Calculated properties

1. Hg2In4O2SeS4Cl2 (Pm): Meep, on r2SCAN+rVV10 with the gap of HSE06 wire-grid polarization extinction ratio (PER) at 193 nm 47.4 dB, optical transmittance of the wire grid at a wavelength of 193 nm 27 %
2. tin tungsten oxide Sn3WO6 (No. 2): Meep, on r2SCAN with the gap of HSE06 wire-grid polarization extinction ratio (PER) at 193 nm 37.3 dB, optical transmittance of the wire grid at a wavelength of 193 nm 27 %
3. NiNbSbO6 (P42nm): Meep, on r2SCAN+U with the gap of HSE06 wire-grid polarization extinction ratio (PER) at 193 nm 35.9 dB, optical transmittance of the wire grid at a wavelength of 193 nm 28 %
4. ThCN (No. 12): Meep, on r2SCAN with the gap of HSE06 wire-grid polarization extinction ratio (PER) at 193 nm 29.0 dB, optical transmittance of the wire grid at a wavelength of 193 nm 27 %
5. lanthanum gallium nitride LaGaN2 (No. 122), gap: HSE06, wavelength: 193, period: 100, width: 30, height: 150: an index that was given by hand (remark: with an index that was given by hand) wire-grid polarization extinction ratio (PER) at 193 nm 54.9 dB, optical transmittance of the wire grid at a wavelength of 193 nm 28 %, film refractive index at 193 nm 2.22, extinction coefficient κ of the film at a wavelength of 193 nm 1.15
6. hafnium tungsten nitride Hf3WN6 (No. 206): Meep, on r2SCAN with the gap of HSE06 wire-grid polarization extinction ratio (PER) at 193 nm 34.0 dB, optical transmittance of the wire grid at a wavelength of 193 nm 26 %
7. mercury indium telluride HgIn4Te3 (No. 13): Meep, on r2SCAN+rVV10 wire-grid polarization extinction ratio (PER) at 193 nm 8.9 dB, optical transmittance of the wire grid at a wavelength of 193 nm 24 %
8. GaInSe2Cl2 (No. 4): Meep, on r2SCAN with the gap of HSE06 wire-grid polarization extinction ratio (PER) at 193 nm 34.6 dB, optical transmittance of the wire grid at a wavelength of 193 nm 29 %
9. manganese scandium oxide Mn3ScO6 (No. 73): Meep, on r2SCAN with the gap of HSE06 wire-grid polarization extinction ratio (PER) at 193 nm 34.3 dB, optical transmittance of the wire grid at a wavelength of 193 nm 26 %
10. Mn3InO6 (Ia-3): Meep, on r2SCAN with the gap of HSE06 wire-grid polarization extinction ratio (PER) at 193 nm 38.2 dB, optical transmittance of the wire grid at a wavelength of 193 nm 26 %
11. Hf3CaC2N2 (No. 166): Meep, on r2SCAN wire-grid polarization extinction ratio (PER) at 193 nm 36.0 dB, optical transmittance of the wire grid at a wavelength of 193 nm 25 %
12. palladium gallium oxide Pd6Ga2O9 (No. 22), gap: own, wavelength: 193, period: 100, width: 30, height: 150: Meep, on r2SCAN with the gap of VASP's r2SCAN wire-grid polarization extinction ratio (PER) at 193 nm 21.6 dB, optical transmittance of the wire grid at a wavelength of 193 nm 27 %
13. Nb3Ni2SbO12 (No. 35): Meep, on r2SCAN+U with the gap of HSE06 wire-grid polarization extinction ratio (PER) at 193 nm 35.3 dB, optical transmittance of the wire grid at a wavelength of 193 nm 28 %
14. lanthanum indium oxide La3InO6 (No. 36): Meep, on r2SCAN with the gap of HSE06 wire-grid polarization extinction ratio (PER) at 193 nm 15.1 dB, optical transmittance of the wire grid at a wavelength of 193 nm 37 %